Computed values

LiLa₄Cu₃O₄Se₄ [#111]
functional: HSE
calculated band gap including spin-orbit coupling: 2.85 eV

CrTi23O48 [P1]
functional: r2SCAN+U
calculated density: 3.72 g/cm3
E_hull (compound itself excluded from the hull): 17 meV/atom

Li2WN2 [P63/mmc]
functional: r²SCAN
net magnetization: 0.00 μ_B/atom

CaAlCrO₄ [#62]
functional: HSE
calculated energy band gap: 5.12 eV

(100) La₁₂IrIn₄ surface [#229]
functional: r²SCAN
surface energy per unit area: 0.77 J/m2

(001) B₄AsP₃ surface [#121]
functional: r²SCAN
remark: may be polar
surface energy per unit area: 2.27 J/m2

Zr₃Ta₆PbSnC₇ [#156], face: (1 0 6)
functional: r²SCAN
A({106})/A_total from the Wulff construction: 29 %

La₁₅AgCu₁₆O₄₈ [#139]
functional: r2SCAN+U
calculated energy band gap: 0.38 eV

TaAsO4 [P21/c]
functional: r²SCAN
Wulff-averaged surface energy: 0.29 J/m2
relative area of the most exposed facet family in the Wulff construction: 61 %
degree of flatness of the equilibrium particle shape: 2.9
elongation ratio of the Wulff shape: 1.44
Wulff crystal sphericity: 0.68
formation energy E_f of 5 nm NPs: -2.256 eV atom⁻¹

Zr12Au4C9Bi6 [P1]
functional: r²SCAN
mean atomic volume: 19.3 A^3/atom

K₂AgSbO₄ [#123]
functional: r²SCAN
enthalpy of formation: -1.38 eV atom⁻¹

LiMn₃₁Si₈B₁₂ [#6]
functional: r²SCAN
remark: the magnetic order is undecided
net magnetization: 1.64 μ_B/atom

(001) Ba₃AuO₄ surface [#51]
functional: r²SCAN
surface energy per unit area: 0.61 J/m2

lithium zirconium nitride [#164], neutral nitrogen vacancy
functional: r2SCAN with the RPA's correction
RPA-corrected nitrogen vacancy formation energy: 4.34 eV

Cs₂Hg₃C₂₂ [#10]
functional: r²SCAN
mean atomic volume: 14.2 A^3/atom

Ag3SF [P1]
functional: r2SCAN+rVV10
mean atomic volume: 16.3 A^3/atom